Computed values

an N vacancy with added 2 H near the interface of Al2O3 on GaN(0001), 1.5 Å into the GaN from interface 1, the Ga face, (0001), of GaN against Al2O3 | HSE06 (remark: one site in one model; the defect moves or rebonds away from this site; includes a wider rearrangement of the stack; the passivant doesn't stay bonded at the defect; its depth differs with its charge; not checked against measurements) | passivation reaction energy (negative if exothermic) exchanging atoms with H2 molecules (Fermi level at mid-gap of GaN) 0.72 eV
V_O + 2H defect close to the interface of SiO₂ on the polar faces of GaN, amorphous SiO₂ on GaN(0001) (Ga face), interface no. 1, 2.5 Å from the interface into the SiO₂ | HISS (remark: one site in one model; the defect moves or rebonds away from this site; not checked against measurements) | passivation reaction energy (negative if exothermic) exchanging atoms with H2 molecules (Fermi level at mid-gap of GaN) -1.23 eV
In on Si's site with added H near the interface of SiO2 on Si0.75Ge0.25(001) strained to Si, 3.5 Å into the Si0.75Ge0.25 from interface 1 | HSE06 (remark: one site in one model; not checked against measurements) | passivation reaction energy (negative if exothermic) exchanging atoms with H2 molecules (Fermi level at mid-gap of Si0.75Ge0.25) 0.47 eV
C vacancy with added 2 H near the interface of nitrided SiO2 on the polar faces of 4H-SiC, 3.8 Å into 4H-SiC from interface 1, Si face (0001) of 4H-SiC against nitrided SiO₂ | HSE06 (remark: one site in one model; not checked against measurements) | passivation reaction energy (negative if exothermic) exchanging atoms with H2 molecules (Fermi level at mid-gap of 4H-SiC) -0.23 eV